Simulation summary

[rev-vdW-DF2] CaGe₂P₂ (R-3m, rhombohedral), using the SrGe₂P₂ cell parameters: computed band gap = 0.0 eV